Compound, Symmetry, System, Functional, Result
Ga11Ti2V11O48 (gallium titanium vanadium oxide), "P1, no. 1", -, r2SCAN, elastic modulus (E) 211 GPa
NaBi3Se5 (sodium bismuth selenide), "C2/m, no. 12", -, r2SCAN+rVV10, formation energy per atom -0.6 eV atom⁻¹
Hf4CN3, "R-3m, no. 166", compare: mixture, LDA, LDA equilibrium volume 11.37 Å^3/atom; energy of formation ΔEf (DFT-LDA) -1.862 eV atom⁻¹
ordered In0.5Ga0.5F3, "Fm-3m, no. 225", -, r2SCAN, mass per unit volume 4.01 g/cc; energy above the convex hull of competing phases 27 meV per atom; cohesive energy Ec 4.11 eV atom⁻¹